Calculated properties

compound	symmetry	functional	volume per atom [Å3/atom]
Hf2Ti4BiSb	P-1, No. 2	PET-MAD-S 1.6 (machine-learned potential)	20
Pd3CuAu4	Cmmm, No. 65	GGA-PBEsol	15
Zn2AlIn2MnS8	C2/m, No. 12	PET-OMat-S (machine-learned potential)	20
U2Ir2In	P4/mbm, No. 127	GGA-PBEsol	20
Y3RhAg2Ga3	P-62m, No. 189	MACE-MPA-0 (machine-learned potential)	21
Fe4ZnGa	C2/m, No. 12	r²SCAN	12
Hf2ZrNi4Ge2Si2	Imm2, No. 44	r2SCAN+rVV10	14
Ba3Zn2Ge2	Immm, No. 71	r²SCAN	31
PdAgBr6	C2/m, No. 12	r2SCAN+D3(BJ)	29
CoPtCu4	P-3m1, No. 164	EAM (force field)	12
Mg3Au2Zn4	C2/m, No. 12	GGA-PBEsol	17
Ca2PdAl3	P6_3/mmc, No. 194	GGA-PBEsol	20